First-principles data

* amorphous InGaZnO4, O atom (bonded to 2 In and 1 Ga; 3.41 Å from the defect) at an O vacancy holding one H (charge -1; as H on metal; the missing O was bonded to 1 In, 1 Ga and 1 Zn; nearest metals Ga at 1.4 Å, In at 1.7 Å, Zn at 2.2 Å, Zn at 3.3 Å and In at 3.5 Å): LAK on r2SCAN geometries (remark: such values missed their lab check; a learned potential made the glass; metals trap two of the electrons, and in HSE06 such forms are almost never as stable as charge +1) nuclear quadrupole coupling constant C_Q of ¹⁷O 3.57 MHz